Simulation summary

* TaTiW₂ (space group Fm3̄m): HISS B_0 243 GPa
* HfRuRhIn (space group F-43m): SevenNet-0 (machine-learned potential) (remark: without LO-TO splitting) top zone-centre optical mode 166 cm^-1
* AuRhO2 (space group P63/mmc): PBEsol B_0 193 GPa
* Sc3InYN5 (space group R3m): PBEsol atomic volume 12.0 Å^3/atom